First-principles data

a single O adatom on bare GaAs(110) was studied in HSE06+D3(BJ)//r²SCAN+rVV10 (remark: not checked against measurements), where its atomic adsorption energy with respect to the isolated atom (negative means binding) equals -4.147 eV.
Within r2SCAN, an O atom (bonded to 3 Ga; 3.11 Å from the defect) at an O vacancy (charge 0; the missing O was bonded to 3 Ga; nearest metals Ga at 1.5 Å, Ga at 1.5 Å, Ga at 2.4 Å, Ga at 3.0 Å and Ga at 3.0 Å) in amorphous In-Ga-O with In:Ga = 1:2 (remark: not checked against measurements; a learned potential made the glass; with the core hole its sign may differ) is found to have an initial-state ΔBE(O 1s) vs. the O mean in the defect-free film of 0.23 eV and a defect-induced initial-state shift in the O 1s binding energy of the same atom of 0.04 eV.
the aqueous cleavage of the Si-N bond of Si(SiH3)3-NHSiH3 (a cluster model of silicon-rich nitride) by water (in neat water with 3 additional explicit waters, associative route) was studied in LC-ωPBE-D3(BJ)/SMD//B3LYP-D4 (remark: this method missed its lab check), where its relative Gibbs energy of the pre-reactive complex (25 °C, separated reactants as zero) equals 20.7 kJ/mol, its G_rel of the intermediate (adduct, 25 °C, separated reactants as reference) equals 105.8 kJ/mol and its ΔG of the product complex vs. separated reactants (25 °C) equals 1.0 kJ/mol.
Within detailed balance with unit sticking on r²SCAN+rVV10//rev-vdW-DF2, SiF4 on the Si/Ti-terminated C54 TiSi2(131) surface (a < b < c setting) (remark: the same calculation in rev-vdW-DF2 missed its lab check on binding energies) is found to have a log10 k_des (s⁻¹) at 200 °C of 9.0, a log10 k_des (s⁻¹) at 300 °C of 10.0 and a log10 k_des (s⁻¹) at 400 °C of 10.6.